First-principles data

According to DFT (r2SCAN), Sn7Ge5Si4 [P1] has a calculated ε(lowest unoccupied) − ε(highest occupied) of 0.000 eV.